* VO(100) surface (#129), t_film = 4.2 Å: PBEsol+DMFT computed band gap 0.00 eV
* CuInSn (#166): MS0 computed band gap 0.00 eV
* Ag2Te3(010) surface (#71), t_film = 13.0 Å: HISS computed band gap 0.00 eV
* Zr3VCo2 (#42): r2SCAN computed band gap 0.00 eV
* Hf2AlN(11-20) surface (#166), t_film = 9.5 Å: r2SCAN computed band gap 0.00 eV
* Cs2UBr6(111) surface (#225), t_film = 19.1 Å: MGGAC computed band gap 1.71 eV
* Cu2BSe3(100) surface (#36), t_film = 11.0 Å: r2SCAN computed band gap 0.00 eV
* YScN2(001) surface (#141), t_film = 11.6 Å: HSE06 computed band gap 1.08 eV